Calculated properties

Q: What does r²SCAN+rVV10 give for a surface Al atom (bonded to 4 O, and to O of the adsorbate; 1.6 Å below the adsorbate-free surface's top heavy atom) beside intact adsorbed Hf(OMe)4 on am-Al₂O₃ with a surface OH concentration of 7.2 per nm² (coverage 0.90 × 10¹⁴ cm⁻²) (remark: one small patch, and a learned potential made the glass; the surface is metastable, as it has a lower form; partly dissociated, with a bond stretched by over 18%; a bond of the surface opens)?
A: The shortest Al–O bond length is 1.83 Å, the largest bond length d(Al–O) is 1.89 Å and the aluminum–oxygen bond distance to the adsorbate is 1.78 Å.